At the rev-vdW-DF2 level, a layer of surface-bound OH on (131)-oriented C54-TiSi₂ with silicon–titanium termination (unit cell with a < b < c) (1.11 nm² cell) (remark: not checked against measurements) shows an E_f per adsorbate at 0.9 nm⁻² (average, referenced to H₂O(g) and H₂(g)) of -1.52 eV, an E_f per adsorbate at 2.7 nm⁻² (average, referenced to H₂O(g) and H₂(g)) of -1.51 eV, an E_f per adsorbate at 5.4 nm⁻² (average, referenced to H₂O(g) and H₂(g)) of -1.27 eV, an E_f per adsorbate at 8.1 nm⁻² (average, referenced to H₂O(g) and H₂(g)) of -1.18 eV and an E_f per adsorbate at 10.9 nm⁻² (average, referenced to H₂O(g) and H₂(g)) of -1.06 eV. According to optB88-vdW//rev-vdW-DF2, Cp/Mo(321) (1.11 nm² cell) (remark: not checked against measurements) has an E_f per adsorbate at 0.9 nm⁻² (average, referenced to CH₄(g) and H₂(g)) of 3.16 eV, an E_f per adsorbate at 1.8 nm⁻² (average, referenced to CH₄(g) and H₂(g)) of 3.23 eV, an E_f per adsorbate at 2.7 nm⁻² (average, referenced to CH₄(g) and H₂(g)) of 3.41 eV and an E_f per adsorbate at 3.6 nm⁻² (average, referenced to CH₄(g) and H₂(g)) of 3.92 eV. According to RPBE//rev-vdW-DF2, an adlayer of HCOO on Ru(0001) (1.02 nm² cell) has a mean formation energy per adsorbate at 1.0 per nm², referenced to H₂O(g), CH₄(g) and H₂(g) of 1.57 eV, a mean formation energy per adsorbate at 4.9 per nm², referenced to H₂O(g), CH₄(g) and H₂(g) of 1.60 eV, a mean formation energy per adsorbate at 5.9 per nm², referenced to H₂O(g), CH₄(g) and H₂(g) of 1.62 eV, a mean formation energy per adsorbate at 6.9 per nm², referenced to H₂O(g), CH₄(g) and H₂(g) of 1.65 eV, a mean formation energy per adsorbate at 7.9 per nm², referenced to H₂O(g), CH₄(g) and H₂(g) of 1.73 eV and a mean formation energy per adsorbate at 8.8 per nm², referenced to H₂O(g), CH₄(g) and H₂(g) of 2.07 eV. According to optB88-vdW//rev-vdW-DF2, an amidinate adlayer of MeC(NMe)2 on NiSi(111) terminated by both Ni and Si (1.54 nm² cell, Me-amd: N,N'-dimethylacetamidinate) (remark: not checked against measurements; the surface itself rearranges; a forced packing, past saturation) has a mean formation energy per adsorbate at 5.2 per nm², referenced to CH₄(g), NH₃(g) and H₂(g) of 4.40 eV.